Computed values

When Mo3 V1 Zr2 (R-3m) is calculated with r²SCAN, the E_form is -0.13 eV per atom. We ran r²SCAN on Hf2PtZn (P4/mmm) and found that its E_form is -0.62 eV per atom. When Cu1 O2 Pd1 (Pmna) is calculated with r²SCAN+U, the E_form is -0.77 eV per atom. We ran r²SCAN+U on copper metavanadate (C2/c) and found that its E_form is -1.98 eV per atom. We ran r²SCAN on S1 Sn1 Y2 (R-3m) and found that its E_form is -1.50 eV per atom. When Mo1 Na1 O4 Rb1 (P2_1/m) is calculated with r²SCAN, the E_form is -2.20 eV per atom. When O5 Tl4 W1 (I4/m) is calculated with r²SCAN, the E_form is -1.43 eV per atom. When B1 Mg1 Pd2 Rh1 (P4/mmm) is calculated with r²SCAN, the E_form is -0.51 eV per atom. When Br5 Ca6 Cl7 (Amm2) is calculated with r²SCAN+rVV10, the E_form is -2.58 eV per atom. We ran r²SCAN+rVV10 on Ca2PbGeCl8 (P2/m) and found that its E_form is -1.96 eV per atom. When Na2O2·8H2O (C2/c) is calculated with r²SCAN+rVV10, the E_form is -1.12 eV per atom. Measurements on UO2Cl2·H2O (P21/m) find a formation enthalpy of -381.8 kcal/mol for UO2Cl2(H2O) (298 K). We ran r²SCAN+rVV10 on UO2Cl2·H2O (P2_1/m) and found that its E_form is -2.05 eV per atom.